Calculated properties

formula	space group	case	method	remark	result
WMoS2Se2	P-6m2	neutral vacant W site, 24-atom supercell	PBE	doubtful	net magnetic moment of the simulation cell (spin only) 0.000 Bohr magnetons
Mg3ZnHg2O6	C2	-	MACE-MPA-0 (machine-learned potential)	-	G_Hill 30.62 GPa; Hill-averaged Young's modulus 83.02 GPa; highest phonon frequency at q = 0 for the cell used in the calculation 498.5 cm-1; MgZnO2–MgHgO2 mixing energy (P-4m2 endmembers as reference) 7.865 meV/atom
Ca3SSe2	P-6m2	(11-20) surface, 6.1 Å film	HSE06@PBE	-	E_vac − E_CBM 2.29 eV
beta-LiAsSe2	-	(010) facet, t_film = 5.4 Å	revPBE+D3(BJ)	-	E_vac − E_CBM 4.18 eV
BiRuO3	R3c	-	LDA	doubtful: it includes the strain energy of another functional's geometry	ΔHf -1.21 eV per atom
CoPtNi	I4mm	(110) facet, t_film = 7.4 Å	PBEsol	-	WF 5.17 eV
InAl2PAs2	Cm	(010) facet, t_film = 8.1 Å	HSE06@PBE	-	E_vac − E_CBM 3.81 eV
HfSnGeSiO8	C2	-	PBEsol	-	computed electronic band gap 2.72 eV